formula; method; remark; E_GB [J/m2]
Σ53 (720)[001] symmetric tilt grain boundary in fcc Cu; DFT-PBEsol; the same calculation in r2SCAN missed its lab check; 1.056